Calculated properties

| Crystal | Symmetry | Case | Method | Remark | Surface energy σ [J m-2] | experiment |
|---|---|---|---|---|---|---|
| trigonal Ta2W2CN3 (11-20) | P3m1 | t_film = 7.3 Å | DFT-PBE | doubtful: it includes the strain energy of another functional's geometry | 2.9 | - |
| GaAs (gallium arsenide) | - | (110) surface, t_film = 10.2 Å | optB88-vdW | doubtful: it includes the strain energy of another functional's geometry | 0.7 | surface energy 0.86 J/m² (zinc-blende, (110) face) |
| LaTiGe2 | Cmcm | (001) surface, 10.4 Å film | DFT (LDA) | doubtful: it includes the strain energy of another functional's geometry | 1.5 | - |
| zinc-blende aluminum nitride (110) | - | t_film = 12.4 Å | PBE+D3 | doubtful: it includes the strain energy of another functional's geometry | 2.6 | - |
| orthorhombic WRuO4 (100) | Cmmm | t_film = 6.8 Å | PET-OMAD-S (machine-learned potential) | - | 1.3 | - |
| tetragonal Fe2CoNi (110) | P4/mmm | t_film = 6.1 Å | DFT-PBEsol | doubtful: the cell's symmetry or starting geometry may have kept it from a lower structure | 2.3 | - |
| Ru2PSb | Pmn21 | (100) surface, 7.9 Å film | DFT-PBEsol | doubtful: it includes the strain energy of another functional's geometry | 1.4 | - |
| rhombohedral ordered Ta0.5Nb0.5C (11-20) | R-3m | t_film = 4.7 Å | DFT-PBE | doubtful: it includes the strain energy of another functional's geometry | 3.3 | - |
| dhcp Co | P63/mmc | (0001) surface, 9.9 Å film | MACE-MPA-0 (machine-learned potential) | - | 2.2 | Co (Fm-3m): mean surface energy 2.282 J/m² (high temperature, near melting point) |
| Ti2PtNiSi2 | Pmn21 | (100) surface, 3.7 Å film | DFT-r2SCAN | - | 2.4 | - |
| hexagonal WN2 (tungsten dinitride) | P63/mmc | (11-20) surface, t_film = 7.3 Å | SevenNet-0 (machine-learned potential) | - | 1.6 | - |
| tetragonal BaCu2As2 (101) | I4/mmm | t_film = 11.8 Å | PBEsol+D3 | doubtful: it includes the strain energy of another functional's geometry | 1.0 | - |
| tetragonal Si4C (100) | I-4m2 | t_film = 7.0 Å | DFT (LDA) | doubtful: it includes the strain energy of another functional's geometry | 1.4 | - |
| LiNbO3-type zinc metatitanate (11-20) | R3c | t_film = 10.3 Å | rigid-ion Morse (force field) | - | 1.8 | - |
| hexagonal Hf3Sb (0001) | P63/mmc | t_film = 10.3 Å | PBE+rVV10L | doubtful: it includes the strain energy of another functional's geometry | 1.4 | - |
| RuIrCo | P3m1 | (11-20) surface, 5.3 Å film | DFT (LDA) | - | 3.3 | - |
| rock-salt InN | Fm-3m | (001) surface, 9.3 Å film | MACE-MPA-0 (machine-learned potential) | - | 0.7 | - |
| monoclinic Sc5InN6 (100) | C2/m | t_film = 6.8 Å | rSCAN | doubtful: it includes the strain energy of another functional's geometry | 1.4 | - |
| orthorhombic Cu3Sn (100) | Pmmn | t_film = 6.5 Å | DFT (LDA) | doubtful: it includes the strain energy of another functional's geometry | 1.6 | - |
| orthorhombic FeTeS (010) | Pmn21 | t_film = 19.4 Å | PBEsol+U | doubtful: it includes the strain energy of another functional's geometry | 2.0 | - |
| RhAl3 | Pm-3m | (111) surface, 11.1 Å film | DFT-PBEsol | - | 0.8 | - |
| orthorhombic Fe2Co (010) | Fmmm | t_film = 4.0 Å | AM05 | doubtful: it includes the strain energy of another functional's geometry | 3.0 | - |
| rhombohedral TaTiB2 (10-10) | R-3m | t_film = 4.7 Å | AM05 | doubtful: it includes the strain energy of another functional's geometry | 4.1 | - |
| tetragonal TaMo2SbN2 (110) | P4mm | t_film = 4.4 Å | PET-OMAD-S (machine-learned potential) | - | 1.1 | - |